HISS predicts that BaCoIrCu (No. 8) has a net magnetic moment of 0.66 μB per atom.
DFT-PBEsol gives MnNi4 (No. 87) a bulk modulus of 202 GPa.
DFT-PBEsol predicts that La2AsTe (No. 123) (in the La2AsSe lattice) has a density of states within about 0.2 eV of the Fermi level of 0.371 states/eV per atom and a mean Fermi velocity of 7.047 10⁵ m/s.
DFT (r2SCAN) gives HfGeSe4 (No. 88) (-1.2% uniaxial deformation along [100]) a density of states within about 0.4 eV of the Fermi level of 0.221 states/eV per atom, an energy relative to the unstrained cell of 1.079 meV/atom and a uniaxial stress, positive in tension of -1.281 GPa.
DFT (r2SCAN) gives Lu2Ge2O7 (C2/m) a lowest optical phonon at the zone centre (negative if imaginary) of 46.04 cm⁻¹, a mean electronic relative permittivity of 3.330 and a long-wavelength refractive index (mean over directions) of 1.825.
hybrid DFT (HSE06) predicts that Ga2AlNP2 (No. 119) (-3.6% biaxial strain parallel to (001)) has a computed smallest direct gap of 1.178 eV.
HSE12 predicts that Cd2VO4 (No. 12) has a bulk modulus of 141 GPa.
vdW-DF3-opt1 gives CuC2N3 (Cmcm) (+2% biaxial strain in the (001) plane, other dimensions held) (remark: doubtful: it relaxed to a cell whose proportions differ from the given one's by over 8%) an energy relative to the unstrained cell of 0.135 meV/atom and a mean in-plane stress, positive in tension of 0.622 GPa.
PET-OMat-S (machine-learned potential) gives AuCuSb2 (Amm2) (remark: without LO-TO splitting) a highest zone-center phonon frequency of 164 cm⁻¹.
SevenNet-0 (machine-learned potential) gives Cd3Se2Te (No. 156) (-1.5% biaxial strain parallel to (0001)) an energy relative to the unstrained cell of 2.634 meV/atom and a mean in-plane stress, positive in tension of -0.894 GPa.
r2SCAN+D3(BJ) predicts that InGeS3 (No. 12) (-3% biaxial strain parallel to (001)) has a lowest optical phonon at the zone centre (negative if imaginary) of 27.42 cm⁻¹.
DFT (r2SCAN) gives TaWMo4 (No. 12) a density of 12.93 g/cm³, a mean distance to the nearest neighbour of 2.730 Å and a mean distance from Ta to its 8 nearest neighbours of 2.771 Å.
DFT (r2SCAN) gives Ta3TiV2N6 (No. 174) a resistivity at 300 K of 25.8 μΩ cm.
PET-OMat-S (machine-learned potential) predicts that Na2CuNbS4 (I-42m) has an elastic constant C44 of 2.32 GPa and a Poisson's ratio (Hill average) of 0.414.
DFT-PBEsol gives AlVW (No. 156) a density of states within about 0.2 eV of the Fermi level of 0.458 states/eV per atom, a mean Fermi velocity of 3.631 10⁵ m/s, a shear modulus (Hill average) of 90.22 GPa, a Young's modulus (Hill average) of 236.3 GPa, an elastic constant C11 of 360.5 GPa and an elastic constant C12 of 156.8 GPa.
DFT-PBEsol predicts that cubic Laves phase LaIr2 has a formation energy of -0.68 eV per atom.
DFT (r2SCAN) gives Rh4SbAs3Se4 (No. 146) a formation energy of -0.64 eV per atom.
DFT-PBEsol gives Mn3Si (No. 223) a lowest optical phonon at the zone centre (negative if imaginary) of 171.8 cm⁻¹.
EAM (force field) gives Co2Ag3 (No. 166) (remark: without LO-TO splitting) a highest zone-center phonon frequency of 230 cm⁻¹.
hybrid DFT (HSE06) gives monoclinic InTaO4 (+1% uniaxial deformation along [010]) a computed band gap of 5.32 eV.
DFT-PBEsol predicts that BaRhGa3 (No. 107) (remark: without LO-TO splitting) has a highest zone-center phonon frequency of 198 cm⁻¹.
PBEsol+DMFT gives TaMoAs2 (No. 44) (-2% biaxial strain parallel to (100)) a largest lasting moment of a d shell in the paramagnet of 0.093 μB, a largest instantaneous moment of a d shell of 1.754 μB and a mass enhancement of the quasiparticles of 1.065.
DFT-PBEsol predicts that MoNi (Pmma) has a density of states within about 0.2 eV of the Fermi level of 0.893 states/eV per atom and a mean Fermi velocity of 3.245 10⁵ m/s.
DFT (r2SCAN) gives Li2InAlSeS3 (P1) a mean distance from S to its 4 nearest neighbours of 2.410 Å.